Calculated properties

Crystal, Method, Shortest Ta-Ta distance [Å]
Σ17 (410)[001] symmetric tilt grain boundary in bcc Ta, DFT-r2SCAN, 2.64